DFT results

Ru3Sn7(110) (space group Im-3m) / r2SCAN / E_vac − EF: 4.32 eV
InTi4N3 (space group P63/mmc) / G₀W₀@r²SCAN / G0W0 quasiparticle lifetime of electrons 2 eV above the Fermi level: 4.0 fs / electron IMFP at 2 eV (G0W0): 0.8 nm / electron IMFP at 5 eV (G0W0): 0.3 nm / inelastic lifetime τ of 2 eV holes in the G0W0 approximation: 6.0 fs / hole λ_inel (2 eV, G₀W₀): 2.4 nm
Tb6As5 (space group C2/m) / r2SCAN / G-modulus: 49 GPa / Young's modulus E: 119 GPa
CaCd2O3 (space group Cmcm) / r2SCAN / r2SCAN Boltzmann-transport lattice thermal conductivity κl along the best-conducting direction at room temperature: 18.88 W/(m K)
bridgmanite (magnesium metasilicate) / Boltzmann equation in r²SCAN / r2SCAN BTE coherent share of κ_lat at room temperature: 5.32 % / maximum-to-minimum directional phonon thermal conductivity ratio at room temperature from the r²SCAN functional: 1.08 / smallest principal value of the lattice thermal conductivity tensor at room temperature calculated with the r²SCAN functional: 14.89 W/(m K) / average frequency-normalised phonon broadening at room temperature at the r2SCAN level: 1.2 % / κl,avg (300 K, phonon BTE, r2SCAN): 15.65 W/(m K); vs expt.: thermal conductivity = 5.1 W/(m K) (perovskite, polycrystal, 298 K, thermal diffusivity)
silver tungsten sulfide (Ag2WS4) (space group I-42m) / TASK / calculated Eg^dir − Eg (TASK): 0.28 eV
Sr2NbO4 (space group I4/mmm), double counting: following, kelvin: 600 / r²SCAN+DMFT at 600 K / magnetic-ion contribution to the states at the poorer edge of the DMFT gap (0 if there is no gap or a wide band sets it): 0.00 %
Pd5CuP (space group P4/mmm) / r2SCAN / G-modulus: 56 GPa / Young's modulus E: 153 GPa